cubic O3Y2 (Ia-3), (N_O + Ca_Y) complex, charge +1, spin 1/2, on the Y site with 6 O at a mean 2.28 Å, about C1 symmetry, nucleus: Y with 6 O at 2.24 to 2.35 Å, 5.01 Å from the atom with the most spin
functional: DFT-HSE06
remark: the isotropic part lacks core polarization
principal ⁸⁹Y hyperfine value (smallest in size): -1.44 MHz
principal ⁸⁹Y hyperfine value (middle in size): -1.48 MHz
principal ⁸⁹Y hyperfine value (largest in size): -1.99 MHz

α-Al2O3 (R-3c), Hf on Al's site next to Y on Al's site, charge 0, spin 1/2, about C3 symmetry, nucleus: Y with 6 O at 2.09 to 2.28 Å, part of the defect, 2.82 Å from the atom with the most spin
functional: DFT-HSE06
remark: hardly checked against measurements for such a metal; the orbital term is left out, and may be large; the isotropic part lacks core polarization
principal ⁸⁹Y hyperfine value (smallest in size): -12.9 MHz
principal ⁸⁹Y hyperfine value (middle in size): -12.9 MHz
principal ⁸⁹Y hyperfine value (largest in size): -16.3 MHz

HfZrO4 (Pc), Y on Zr's site, polar orthorhombic phase, Hf and Zr in alternate (001) planes, charge +1, spin 1, about C1 symmetry, nucleus: Y with 8 O at 2.14 to 3.04 Å, part of the defect, 2.38 Å from the atom with the most spin
functional: DFT-HSE06
remark: a lower, rearranged state exists; the isotropic part lacks core polarization
principal ⁸⁹Y hyperfine value (smallest in size): 1.65 MHz
principal ⁸⁹Y hyperfine value (middle in size): 2.55 MHz
principal ⁸⁹Y hyperfine value (largest in size): 2.75 MHz